{"compound": "Cu", "space_group": "Fm-3m", "system": "W-B pair (W on Cu's site and interstitial B), 108-site supercell, 2.28 Å apart, sharing 3 host neighbours, B beside 6 Cu", "method": "r2SCAN", "d_min(B-Cu) [Å]": 1.94}